## V2Si2O7 [Fd-3m]
PBEsol results
volume: 8.6 Å³/atom